Calculated properties

ordered Mg0.5Cd0.5Cu2O3 [Pmm2, No. 25] was studied in HSE03, where its formation energy referenced to the Pmmn phases of MgCu2O3 and CdCu2O3 equals 8.886 meV per atom. Within MACE-MPA-0 (machine-learned potential), Ba2SnGe [Amm2] is found to have a V/N of 36.7 Å^3/atom.